First-principles data

* In₆Au₂CuPd₃ in R-3: r2SCAN+D3(BJ)+SOC E_f -0.3 eV atom⁻¹
* Ti10AlGa in C2/m: DFT-PBEsol E_f -0.2 eV atom⁻¹
* HgPbCd₂STe₃ in Pm: DFT (LDA) (remark: doubtful: it includes the strain energy of another functional's geometry) E_f -0.3 eV atom⁻¹
* TiGe in Cmcm: DFT (LDA) (remark: doubtful: it includes the strain energy of another functional's geometry) E_f -0.7 eV atom⁻¹
* Sc2Br4ICl in Cm: rVV10 E_f -2.0 eV atom⁻¹
* AuMoZr₂ in P4/mmm: MS-PBEl E_f -0.4 eV atom⁻¹
* Ga₃AlFe₂ in C2: SevenNet-0 (machine-learned potential) (remark: doubtful: it relaxed to a cell whose proportions differ from the given one's by over 8%) E_f -0.2 eV atom⁻¹
* Cs₃SbTe₃ in R3m: DFT-HSE06 E_f -0.9 eV atom⁻¹
* TiZrN₂ in R-3m: PET-OMat-S (machine-learned potential) E_f -1.8 eV atom⁻¹
* Ag₂K in Imma: DFT-PBEsol E_f 0.1 eV atom⁻¹
* Zn₂SeCl₂ in P-3m1: r2SCAN+D3(BJ) E_f -1.0 eV atom⁻¹
* Ba₃P₆N₈O₆ in P-3: DFT-r2SCAN E_f -1.8 eV atom⁻¹
* BaAu2Si2 in I4/mmm: PET-MAD-S 1.6 (machine-learned potential) E_f -0.5 eV atom⁻¹
* ZnCd₂SeTe₂ in I-4m2: DFT-HSE06 E_f -0.7 eV atom⁻¹
* PdHfSi in Pnma: MS1 (remark: doubtful: it includes the strain energy of another functional's geometry) E_f -1.0 eV atom⁻¹
* Li₂RbAs in R-3m: PBEsol+D3(BJ) E_f -0.6 eV atom⁻¹
* InRh₃ in P6₃/mmc: DFT-PBEsol E_f -0.1 eV atom⁻¹
* KBaBiI6 in P312: DFT-PBEsol E_f -1.3 eV atom⁻¹
* TaNbC2 in I41/amd: BEEF-vdW E_f -0.6 eV atom⁻¹
* C₂H₃AuClN in P2₁/m: DFT-r2SCAN (remark: doubtful: it includes the strain energy of another functional's geometry) E_f -0.1 eV atom⁻¹
* Rb₂AsBr₅ in I4mm: PET-OMat-S (machine-learned potential) E_f -1.3 eV atom⁻¹
* AlGaIn₃N₅ in R3m: DFT (LDA) (remark: doubtful: it includes the strain energy of another functional's geometry) E_f -0.7 eV atom⁻¹
* InAu₅Sb in P4/mmm: BEEF-vdW E_f 0.0 eV atom⁻¹
* Rh₂Ta in Cmmm: OFR2 E_f -0.6 eV atom⁻¹
* TiAu4 in I4/m: DFT-r2SCAN E_f -0.3 eV atom⁻¹
* SnC₂N₄ in Pn-3m: PET-MAD-S 1.6+D3(BJ) (machine-learned potential) E_f 0.4 eV atom⁻¹
* BiNa₃S₄ in I-43m: MACE-MPA-0 (machine-learned potential) E_f -0.6 eV atom⁻¹
* PdCoHf₂Ge₂ in P3m1: MACE-MPA-0 (machine-learned potential) E_f -0.7 eV atom⁻¹
* NiZr₂P in Amm2: GAM E_f -0.8 eV atom⁻¹
* GaAgY in P-6m2: DFT-HSE06 (remark: doubtful: it includes the strain energy of another functional's geometry) E_f -0.6 eV atom⁻¹
* Ga₃La₂Ca in P4/mmm: SevenNet-0 (machine-learned potential) E_f -0.5 eV atom⁻¹
* PbAl₂BaO₆ in R-3: DFT-HSE06 E_f -2.4 eV atom⁻¹